DFT results

Q: What does r²SCAN with a full core hole give for an O atom (neighbours Ga at 1.84 Å (which has 4 O), Zn at 2.00 Å (4 O), Zn at 2.10 Å (5 O), Zn at 2.22 Å (5 O)) in amorphous InGaZnO4 (defect-free, quenched sample 5, 1 eV broadening, energy scale calibrated to ZnO's measured peak) (remark: such values missed their lab check; a learned potential made the glass)?
A: The E_onset (O K-edge, σ = 0.25 Mb) is 532.36 eV, the O K-edge XAS centroid (528–548 eV) is 538.53 eV, the E_peak (O K-edge XAS, peak 1 of 3) is 534.6 eV, the hν at the 2nd of 3 O K-edge absorption maxima is 541.9 eV and the energy of the 3rd of 3 peaks in the O K-edge XAS spectrum is 545.8 eV.